When Cu2Pb5Se6 (Cm) is calculated with HSE06 with independent particles, the HSE06 high-frequency dielectric constant in the independent-particle approximation is 12.93 and the optical absorption coefficient at 248 nm (HSE06 bands) is 116.62 per μm.

When CsF3 (R-3m) (wavelength: 193) is calculated with HSE06 with independent particles, the HSE06 high-frequency dielectric constant in the independent-particle approximation is 3.21.